First-principles data

formula; system; method; remark; binding energy offset of the nickel 2p3/2 photoemission peak from the substrate's own peak [eV]
clean NiSi(010) (Pnma setting, b the shortest axis); "surface Ni atom (bonded to 4 Si, and to Mo of the adsorbate; 0.1 Å above the adsorbate-free surface's top heavy atom) beside reacted Mo(CO)6 (split into C5MoO5 (on Ni and Si) and CO (on Ni)), coverage 0.89 per nm²"; PBEsol ΔSCF on r2SCAN+rVV10 geometries; "its lab check passed, but had no case like this; the thin slab distorts; the surface is metastable, as it has a lower form; other products may be lower"; -0.77